DFT results

At the DFT-r2SCAN level, the P_Sc substitutional defect at the Al3Sc(111)/Ti(0001) coincidence-lattice interface (most stable site, solute coverage 1 per 0.87 nm², surface-cell ratio 1:4, rotation angle 0°, Ti strain -1.6% and -1.6%) (remark: an idealized interface, with no sites tried inside the Ti) shows a solute-to-nearest-Ti distance for the P solute of 2.52 angstrom, a solute-to-nearest-Al distance for the P solute of 2.85 angstrom and a Voronoi volume VV of solute P of 16.1 Å³.